In2S3SeZn [P1], free holes by r2SCAN + spin-orbit coupling => highest power factor over relaxation time (with a coefficient of at least 100 microvolt per K, 300 K) 8.5 ×10¹⁰ W/(m K² s)
Mg3O8V2 [Cmce], free carriers (electrons) by HSE06 + spin-orbit coupling (remark: The electrons are so heavy that they may hop rather than move in bands, which the calculation assumes) => highest power factor over relaxation time (300 K) 10 ×10¹⁰ W/(m K² s), highest power factor over relaxation time (600 K) 12 ×10¹⁰ W/(m K² s), highest power factor over relaxation time (900 K) 11 ×10¹⁰ W/(m K² s)
SSeZn2 [P-4m2], free holes by r2SCAN + spin-orbit coupling => highest power factor over relaxation time (with a coefficient of at least 100 microvolt per K, 300 K) 8.6 ×10¹⁰ W/(m K² s)
Y3AlO6 [Cmc21], holes by HSE06 + spin-orbit coupling => highest power factor over relaxation time (300 K) 12 ×10¹⁰ W/(m K² s), highest power factor over relaxation time (600 K) 20 ×10¹⁰ W/(m K² s), highest power factor over relaxation time (900 K) 26 ×10¹⁰ W/(m K² s)
BiSiTe3 [P-31m], holes by HSE06 + spin-orbit coupling => highest power factor over relaxation time (300 K) 9.0 ×10¹⁰ W/(m K² s), highest power factor over relaxation time (600 K) 25 ×10¹⁰ W/(m K² s), highest power factor over relaxation time (900 K) 41 ×10¹⁰ W/(m K² s)
Sr4Al6MoO16 [I-4m2], electrons by r2SCAN + spin-orbit coupling (remark: The electrons are so heavy that they may hop rather than move in bands, which the calculation assumes) => highest power factor over relaxation time (300 K) 4.2 ×10¹⁰ W/(m K² s), highest power factor over relaxation time (600 K) 3.3 ×10¹⁰ W/(m K² s), highest power factor over relaxation time (900 K) 2.7 ×10¹⁰ W/(m K² s)
BaSrAuSb [F-43m], holes by r2SCAN + spin-orbit coupling (remark: The undoped crystal's own electrons and holes change the coefficient by 10 μV/K or more up to 10¹⁹ per cm³ at 900 K, and the second set's often at heavier doping and lower temperature too. Those values hang on the gap, and on giving electrons and holes the same relaxation time. r2SCAN usually makes a gap too narrow. HSE06 gives these bands a gap of 0.85 eV) => highest power factor over relaxation time (with a coefficient of at least 100 microvolt per K, 300 K) 23 ×10¹⁰ W/(m K² s)
Mg2Te3Zn [Cc], free carriers (electrons) by r2SCAN + spin-orbit coupling => highest power factor over relaxation time (300 K) 15 ×10¹⁰ W/(m K² s), highest power factor over relaxation time (600 K) 40 ×10¹⁰ W/(m K² s), highest power factor over relaxation time (900 K) 63 ×10¹⁰ W/(m K² s)